## ScZr9In2 [P4/mmm], Sc_{In}⁰ defect, 24-atom simulation cell, with respect to the elemental phases
rSCAN results
remark: doubtful: it includes the strain energy of another functional's geometry
formation energy: 1.51 eV

## Be2SnGeAs4 [I-4], Ga_{Ge} defect, 1 in every 4 substituted
SCAN+rVV10 results
remark: doubtful: it includes the strain energy of another functional's geometry
substitutional energy: -0.09 eV

## Ta2TiSiC4 [P3m1]
DFT-PBEsol results
N(E) within ~0.4 eV of E_F: 0.404 states/eV per atom

## Sr2Pd2Bi3 [C2/m]
PET-MAD-S 1.6 (machine-learned potential) results
lowest q = 0 optical phonon frequency ν_opt (minus sign if imaginary): 39.33 cm^-1

## Cd2MgZn3O6 [Cm]
DFT-r2SCAN results
remark: doubtful: it includes the strain energy of another functional's geometry
mixing energy relative to CdZn2O3 and CdMg2O3 in the P21 structure: -0.756 meV/atom

## Mn2CoAl [F-43m], Cd_{Mn} defect (next to 4 Co and 4 Mn), 1 in every 16 substituted
DFT-r2SCAN results
remark: doubtful: the run may have ended in a false, metastable or unconverged electronic or spin state
substitutional energy: 1.29 eV

## TiTaNbIr [F-43m], (110) surface, 6.7 Å film
BLYP results
N(E) within ~0.2 eV of E_F: 1.182 states/eV per atom

## NbSe5 [Cmcm]
r²SCAN+D3(BJ) results
a-axis length: 3.518 Å
b-axis lattice constant: 13.53 Å
lattice parameter c: 12.49 Å
mass density: 5.449 g/cm3
average nearest-neighbor distance ⟨d_NN⟩: 2.510 Å
average layer spacing d_avg: 6.766 Å

## V4Ru4Ir5 [I4/m]
DFT-PBEsol results
computed bandgap: 0.00 eV

## Ca3NSb [P6_3/mmc]
DFT-r2SCAN results
a-axis length: 6.853 Å
lattice parameter c: 5.965 Å

## MgCu2Zn4 [I4/mmm], (100) surface, slab thickness = 9.5 Å
PET-OMat-S (machine-learned potential) results
E_surf: 1.09 J m⁻²

## B4PAsSb2 [Pmm2], S substituting for As, 1 in 8
DFT (LDA) results
remark: doubtful: it includes the strain energy of another functional's geometry
substitutional energy: 0.71 eV

## Ti4O5 [I4/m], Nb_{Ti} defect, 1 in every 16 substituted
DFT-HSE06 results
remark: doubtful: the cell isn't fully relaxed
substitutional energy: 1.40 eV

## Mg2Rh3In [P4/mmm]
PET-MAD-S 1.6 (machine-learned potential) results
formation enthalpy: -0.53 eV/atom

## Mg4NiO5 [C2/m], (100) surface, 17.1 Å film
DFT-HSE06 results
net magnetic moment μ: 0.20 μB per atom

## In3GeO6 [Cmc2_1], Al_{In} defect (5-fold site), 1 in every 12 substituted
DFT (LDA) results
N(E) within ~0.4 eV of E_F: 0.117 states/eV per atom